Computed values

At the r²SCAN+rVV10 level, dicobalt hexacarbonyl tert-butylacetylene adsorbed on hydroxylated bixbyite Y2O3(111), with 3.1 bridging OH per nm² (coverage 0.52 per nm², intact) shows a shortest O(adsorbate)-Y(surface) bond length of 2.36 Å, a shortest C(adsorbate)-Y(surface) bond length of 2.90 Å, a shortest C(adsorbate)-O(surface) bond length of 1.33 Å, a length of the shortest O-H···O H-bond, measured from the surface H atom to the acceptor of 2.13 Å, a largest Δd(Co-C) on adsorption of 0.170 Å and a largest Δd(C-O) on adsorption of 0.100 Å.